θ-Al2O3 [C2/m] by GAM => calculated widest gap near the Fermi level 4.972 eV, calculated gap between filled and empty levels 4.972 eV; vs measured: band gap = 7.4 eV (θ)
Rb2CaZn2Se4 [C2/m] by GW (G0W0 from PBEsol) => calculated widest gap near the Fermi level 2.828 eV, calculated gap between filled and empty levels 2.828 eV
Co4PtNi8 [C2/m], (100) surface plane, 3.9 Å film by HSE06 => calculated band gap 0.00 eV
CaHg2 [P6/mmm], (11-20) surface plane, 4.9 Å film by r2SCAN+D3(BJ)-ATM+SOC => calculated band gap 0.00 eV
Cd4SeTe3 [Pc], Te-site S (S_Te) (site 2 of 3), 1 in 12 by r2SCAN => substitution energy -0.41 eV
In2Al5GaTe4S4 [Cm] by PET-OMAD-S+D3(BJ) (machine-learned potential) => volume 24.8 Å³/atom
Sr2YS3 [P-3m1], neutral Y vacancy (V_Y), 24-atom cell, from the pure elements by r2SCAN+SOC (remark: doubtful: it includes the strain energy of another functional's geometry) => formation energy 1.86 eV
NaCdSb [P4/nmm], Cd-site Hg (Hg_Cd), 1 in 8 by PBEsol => substitution energy 0.30 eV